copper hafnium telluride (Cu$_4$HfTe$_4$) [I$\bar{4}$2m, #121] by the study of doping limits (r2SCAN, against HSE06's band edges) → n-type doping limit below the conduction-band bottom 1.14 eV, p-type doping limit above the valence-band top 0.02 eV
BiSb3Te6 [R3m], Zr on Sb's site by a hydrogen-like model (on r2SCAN+rVV10's band mass) (remark: a hydrogen-like estimate) → defect's donor level by HSE06, below the conduction-band bottom 0.00 eV, defect's deepest level by HSE06, from the nearer band edge 0.00 eV
TiVGaN [P-3m1] by DFT-r2SCAN → volume 12 Å³ per atom
hafnium tantalum silicide (HfTa$_{11}$Si$_{24}$) [C2, #5], dilute solid solution of hafnium by DFT-r2SCAN → heat of solution of the dopant -1.43 eV, heat of solution of the dopant at saturation 0.29 eV, change of volume by one atom of the dopant 4.0 Å³, binding energy of the dopant with a vacancy -0.01 eV